DFT results

compound	space group	case	theory	remark	off-center displacement of Ag [Å]
zinc-blende GeSi	F-43m	Ag on Ge's site, ordered model, charge -1	r2SCAN meta-GGA	rough, as its electronic state depends on the k-points	0.04